Computed values

We ran PBE on hexagonal CrScC2 (P6_3/mmc) and found that its computed energy gap is 0.00 eV.
When a nanosheet of SnSe2 (ε_biax = +1.5% in plane) is calculated with HSE06, the computed direct band gap is 1.885 eV.
We ran PBEsol on CGeSi4 (Imm2) (-3% uniaxial strain along [100]) and found that its atomic volume is 16.4 A^3/atom.
When Pb4ZrO6 (R-3c) is calculated with r2SCAN, the hole conductivity effective mass (directional harmonic mean) is 0.850 mₑ.